{"compound": "TaWAs2", "space_group": "Pmm2, #25", "system": "-3.6% equibiaxial strain in (100)", "method": "LDA+SOC", "mean density of states in a window of roughly ±0.2 eV centred on E_F [states/eV per atom]": 0.396, "mean magnitude of the group velocity on the Fermi surface [10⁵ m/s]": 4.051}
{"compound": "Re6InGeC2", "space_group": "P4/mmm, #123", "method": "MS2", "mean density of states in a window of roughly ±0.2 eV centred on E_F [states/eV per atom]": 0.936}